First-principles data

tetragonal BaPbCl₄ in P4/mmm by GGA-PBEsol => electron effective mass m* 0.43 m_0